Simulation summary

Compound & Symmetry & System & Functional & Remark & Result \\
\hline
GeSi₁₁C₁₂ & No. 6 & (010) surface plane & band alignment (HSE06, as a correction to r2SCAN+rVV10) & - & HSE06 driving force for photocatalytic H₂ evolution at pH 7 0.88 eV; VBM offset below the O₂/H₂O redox level at pH 7 (HSE06) 0.97 eV; minimum HSE06 band-edge margin of the lowest-energy surface for straddling the water redox potentials at neutral pH 0.88 eV \\
Ag10Te & I4/mmm & - & r2SCAN+rVV10 & - & E_form 0.02 eV atom⁻¹ \\
Ge₂Se₃ & No. 162 & - & hybrid DFT (HSE06) & - & E_form -0.29 eV atom⁻¹ \\
TiMnAl & Cmcm & - & DFT (r2SCAN) & - & maximum magnetic moment on an individual atom 3.08 Bohr magnetons; saturation magnetization 0.46 T; spin polarization ratio at the Fermi energy (absolute value) 30 %; FM stabilisation energy against the most favourable competing order 21 meV per magnetic atom \\
KPtIn₃ & No. 129 & - & r2SCAN+rVV10 & - & theoretical density 5.86 g/cm³; cohesive energy Ec 3.30 eV atom⁻¹; DOS at EF 0.46 per eV per atom \\
CsBiO(SO₄) & No. 2 & (010) surface plane & DFT (r2SCAN) & - & VBM depth below vacuum 5.47 eV \\
Y3Ni2RhAs3 & Cmcm & (001) surface, no spin & DFT (r2SCAN) & - & work function Φ 3.16 eV \\
Pr4Ru3Rh12Hg9B8 & Cmmm & - & DFT (r2SCAN) & 4f moments left out & net spin moment 0.00 μB per atom \\
Cd4O(PO4)2 & P21/c & - & hybrid DFT (HSE06) & - & calculated Eg^dir 3.24 eV; calculated electronic band gap Eg with SOC included 3.23 eV \\
MnRhP & No. 189 & - & DFT (r2SCAN) & - & average volume per atom 13.4 Å^3/atom \\
ThMgAsN & No. 129 & - & DFT (r2SCAN) & - & average volume per atom 20.2 Å^3/atom \\
Al₁₆Sb₁₉ & No. 146 & - & r2SCAN+rVV10 & - & theoretical density 4.37 g/cm³; E_compound − E_competing phases 34 meV atom⁻¹; cohesive energy Ec 3.41 eV atom⁻¹ \\